1. AgAsS (Pnma, #62), (001) slab, thickness t = 5.9 Å: DFT-LDA WF 4.8 eV
2. Ru-Co-Ni compound Ru<sub>2</sub>CoNi (R-3m, #166), (11-20) slab, thickness t = 6.5 Å: HSE06 hybrid DFT (remark: doubtful) WF 4.3 eV
3. quaternary Heusler SnCoRhMn, (110) slab, thickness t = 6.4 Å: r2SCAN meta-GGA (remark: doubtful) WF 4.5 eV
4. hafnium niobium selenide (HfNb<sub>2</sub>Se<sub>6</sub>), niobium-site antimony in a sheet, 1/6 substitution: HSE06 hybrid DFT WF 5.4 eV
5. Ti-Ta-Al compound Ti<sub>2</sub>TaAl<sub>3</sub> (Cmmm, #65), (010) slab, thickness t = 5.9 Å: HISS WF 4.3 eV
6. Rh-Co-Ni-Al compound RhCo<sub>2</sub>NiAl<sub>4</sub> (R-3m, #166), (10-10) slab, thickness t = 4.7 Å: HSE06 hybrid DFT (remark: doubtful) WF 4.4 eV
7. HfSbTe (Immm), (100) surface, 5.8 Å film: r²SCAN+rVV10 WF 4.0 eV
8. Rh-Pd compound Rh<sub>2</sub>Pd (P-3m1, #164), (0001) slab, thickness t = 6.6 Å: WC WF 5.3 eV
9. indium tin antimonide (InSnSb) (R3m, #160), (11-20) slab, thickness t = 8.5 Å: GGA-PBEsol WF 4.3 eV
10. Pt5NiGe4 (Amm2), (010) surface, 5.2 Å film: GGA-PBEsol WF 5.1 eV
11. Hf3Ti2Se8Te2, Cl substituting for Se (site 1 of 8) in a sheet, 1 in 16: r2SCAN meta-GGA WF 5.1 eV
12. indium telluride (In<sub>2</sub>Te) (C2/m, #12), (001) slab, thickness t = 12.4 Å: GGA-PBEsol (remark: doubtful) WF 4.3 eV
13. barium lanthanum oxide (BaLa<sub>2</sub>O<sub>2</sub>) (I4/mmm, #139), (101) slab, thickness t = 12.2 Å: WC WF 0.8 eV
14. Ti3TaNb (C2/m), (110) surface, 12.8 Å film: HSE06 hybrid DFT WF 3.5 eV
15. Ba8Sr6Ir (R-3), (11-20) surface, 11.4 Å film: mBEEF WF 2.4 eV
16. hafnium gallium carbide (Hf<sub>2</sub>GaC) (R-3m, #166), (11-20) slab, thickness t = 8.1 Å: HSE06 hybrid DFT WF 3.3 eV
17. (110) Rh2SrSiGe surface (P4/nmm), 4.2 Å film: HSE06 hybrid DFT (remark: doubtful) WF 3.5 eV
18. Cr3N (P6322), (11-20) surface, 9.2 Å film: GGA-PBEsol WF 3.8 eV
19. Ca-Pt-Ga compound CaPtGa<sub>2</sub> (Cmcm, #63), (001) slab, thickness t = 13.8 Å: HSE06 hybrid DFT WF 4.1 eV
20. Ba-Pd-In-Al compound BaPd<sub>2</sub>InAl (P4/nmm, #129), (100) slab, thickness t = 4.6 Å: mBEEF WF 2.3 eV
21. LuCo2Ge2 (I4/mmm), (100) surface, 7.7 Å film: r²SCAN+rVV10 WF 4.4 eV
22. Pd-Cu-Sn compound Pd<sub>4</sub>Cu<sub>3</sub>Sn<sub>2</sub> (C2/m, #12), (001) slab, thickness t = 15.9 Å: r²SCAN+SOC WF 4.4 eV
23. zirconium molybdenum silicide (ZrMoSi) (Pnma, #62), (001) slab, thickness t = 4.1 Å: r2SCAN meta-GGA WF 4.2 eV
24. Sc-Zn-Sn compound Sc<sub>6</sub>Zn<sub>5</sub>Sn (Cmmm, #65), (010) slab, thickness t = 14.2 Å: HSE06 hybrid DFT WF 3.8 eV